First-principles data

Within r2SCAN+rVV10, AgAu₆Zn₂Al (#99) is found to have an enthalpy of formation of -0.20 eV/atom.

Na2Cu3O4 (C2/m) was studied in HSE06, where its enthalpy of formation equals -0.92 eV/atom.

MnScCrTe₄ (#74) was studied in r2SCAN+rVV10, where its enthalpy of formation equals -0.81 eV/atom.

Within r2SCAN+rVV10, Mn₂SBr₂ (#160) is found to have an enthalpy of formation of -1.16 eV/atom.

K₂Pb₂O₃ (#199) was studied in r2SCAN+rVV10, where its enthalpy of formation equals -1.45 eV/atom.

Within r²SCAN, Mg₂Sb₂O₇ (#227) (ISPIN = 1) is found to have an enthalpy of formation of -2.00 eV/atom.

Cu₅GaO₄ (#123) was studied in r²SCAN, where its enthalpy of formation equals -0.60 eV/atom.

Sb₂SiS₅ (#9) was studied in r2SCAN+rVV10, where its enthalpy of formation equals -0.38 eV/atom.